{"formula": "CoPtSi2", "sg": "Pmc21", "case": "Cu-on-Co substitution (Cu_Co), sublattice concentration 1/8", "xc": "GGA-PBE", "a-axis lattice constant [Å]": 3.420, "cell length b [Å]": 5.937, "cell parameter along the c axis [Å]": 5.350, "avg. dopant–NN distance (10 neighbors) [Å]": 2.566, "per-atom volume change ΔV/V0 [%]": 0.752}
{"formula": "Cd4Se3S", "sg": "Pm-3m", "xc": "r²SCAN", "a-axis lattice constant [Å]": 5.637}
{"formula": "IrCu2Al3", "sg": "Cmmm", "xc": "GGA-PBEsol", "a-axis lattice constant [Å]": 4.199, "cell length b [Å]": 12.54, "cell parameter along the c axis [Å]": 2.978, "calculated density [g/cm3]": 8.477, "mean nearest-neighbor separation [Å]": 2.554, "shortest interatomic distance [Å]": 2.550}
{"formula": "AlInPSb", "sg": "Pmm2", "xc": "GGA-PBEsol", "a-axis lattice constant [Å]": 4.208, "cell length b [Å]": 4.277, "cell parameter along the c axis [Å]": 5.997}
{"formula": "HfSiTe", "case": "I-on-Te substitution (I_Te) in a sheet, +0.5% in-plane biaxial strain, 1 in 8 substituted", "xc": "GGA-PBEsol", "a-axis lattice constant [Å]": 3.636, "vertical distance between the top and bottom atoms [Å]": 6.960, "avg. dopant–NN distance (4 neighbors) [Å]": 2.987, "per-atom area change ΔA/A0 [%]": 0.000}
{"formula": "SnGe3SSe3", "sg": "Pm", "case": "As-on-Se substitution (As_Se) (next to 2 Ge and 1 Sn), sublattice concentration 1/12", "xc": "rVV10", "a-axis lattice constant [Å]": 4.520, "cell length b [Å]": 3.940, "cell parameter along the c axis [Å]": 11.28, "avg. dopant–NN distance (3 neighbors) [Å]": 2.675, "per-atom volume change ΔV/V0 [%]": -0.709}
{"formula": "Ga5AlN6", "sg": "Cm", "case": "O-on-N substitution (O_N) (site 3 of 6), sublattice concentration 1/18", "xc": "GGA-PBEsol", "a-axis lattice constant [Å]": 11.74, "cell length b [Å]": 3.183, "cell parameter along the c axis [Å]": 7.564, "avg. dopant–NN distance (4 neighbors) [Å]": 2.007, "per-atom volume change ΔV/V0 [%]": 1.188}
{"formula": "AgCrSTe", "sg": "Cm", "xc": "DFT-LDA", "a-axis lattice constant [Å]": 6.274, "cell length b [Å]": 3.622, "cell parameter along the c axis [Å]": 7.325, "calculated density [g/cm3]": 6.650, "mean nearest-neighbor separation [Å]": 2.521, "average distance from S to its 6 nearest neighbors [Å]": 2.522}
{"formula": "HfWO5", "sg": "Pm", "case": "N substituting for O (site 2 of 5), 5% N", "xc": "GGA-PBEsol", "a-axis lattice constant [Å]": 3.845, "cell length b [Å]": 3.796, "cell parameter along the c axis [Å]": 6.554, "avg. dopant–NN distance (2 neighbors) [Å]": 2.083, "per-atom volume change ΔV/V0 [%]": -0.734}
{"formula": "HfNb3Ti2C6", "sg": "C2/m", "xc": "GGA-PBEsol", "a-axis lattice constant [Å]": 13.65, "cell length b [Å]": 3.133, "cell parameter along the c axis [Å]": 6.269, "calculated density [g/cm3]": 7.957, "mean nearest-neighbor separation [Å]": 2.177, "β (conventional cell) [°]": 103.3}
{"formula": "wurtzite SiGe", "xc": "GGA-PBEsol", "a-axis lattice constant [Å]": 3.912, "cell parameter along the c axis [Å]": 6.462, "calculated density [g/cm3]": 3.904, "mean nearest-neighbor separation [Å]": 2.401, "minimum pair distance r_min (H atoms omitted) [Å]": 2.401}
{"formula": "SrAl4", "sg": "I4/mmm", "xc": "GGA-PBE", "a-axis lattice constant [Å]": 4.461, "cell parameter along the c axis [Å]": 11.27, "calculated density [g/cm3]": 2.897, "mean nearest-neighbor separation [Å]": 2.807, "shortest interatomic distance [Å]": 2.619, "expt.": "a = 4.46 Å (BaAl4 type (D1_3), X-ray diffraction), density = 2.948 g/cm³ (X-ray density)"}